With r²SCAN+rVV10 shifted to the HSE06 gap, we obtain for C4H7N9 in P21/c a n(589 nm) at 18° from c of 1.49, a b-axis refractive index at 589 nm of 1.87 and a refractive index for 589 nm light polarised at an angle of 19° to the a-axis of 1.87. With r2SCAN, we obtain for Eu6OsO12 in R-3 an average Bader volume of Eu of 15.3 Å³, an average Bader volume of Os of 10.3 Å³ and an average Bader volume of O of 14.1 Å³. Calculations on La3Rh2AgIn3 in P-62m with r2SCAN yield a zz component of the In electric-field-gradient tensor in its principal axis system of -3.33 ×10²¹ V/m², an asymmetry parameter of the electric field gradient at In of 0.86, an absolute value of eQV_zz/h at the indium nucleus of 62.1 MHz and an In NQR frequency ν_NQR (highest line) of 9.70 MHz. With r2SCAN, we obtain for Cu2GeO3 in Cc a number of 2p electrons per oxygen atom in filled states of 5.1 and an occupied O 2p band center relative to the valence band maximum of -5.76 eV. With r2SCAN, we obtain for FeZrScSi2 in C2/m a slope of ln(magnetic moment) vs. ln(volume) of 1.75 and a bulk modulus −V(∂P/∂V) of 127 GPa. With r2SCAN, we obtain for In2Au6La in Immm a density of states at the Fermi energy of 0.33 per eV per atom. With r2SCAN, we obtain for MoPr2B2O9 in P-1 a number of 5d electrons per praseodymium atom in filled states of 1.1, an occupied Pr 5d band center relative to the valence band maximum of -2.99 eV, a number of 4d electrons per molybdenum atom in filled states of 3.4, an occupied Mo 4d band center relative to the valence band maximum of -4.26 eV, a number of 2p electrons per boron atom in filled states of 1.0 and an occupied B 2p band center relative to the valence band maximum of -4.28 eV. With r2SCAN, we obtain for Ca3Mg7Pt4 in C2/m a colour parameter L* of 86, an a* of -2, a b* coordinate in CIELAB colour space of 7 and a CIELAB chroma C* of 8. With r²SCAN+rVV10, we obtain for NH4Li(H2PO4)2 in P21/c an average volume per atom of 9 A^3/atom. With r2SCAN, we obtain for Ag4BaAs3 in P4/mmm a number of 5p electrons per barium atom in filled states of 6.0, a normalized first moment of the occupied Ba 5p projected density of states about EF of -13.71 eV, a number of 4d electrons per silver atom in filled states of 9.8, a normalized first moment of the occupied Ag 4d projected density of states about EF of -4.69 eV, a number of 4s electrons per arsenic atom in filled states of 1.8 and a normalized first moment of the occupied As 4s projected density of states about EF of -11.07 eV. With r2SCAN, we obtain for CaTl2P2O6 in R-3m an effective mass of electrons of 0.71 m_e. With r2SCAN, we obtain for Zn5Sc4Sr in P4/mmm a density of states at the Fermi energy of 0.69 per eV per atom.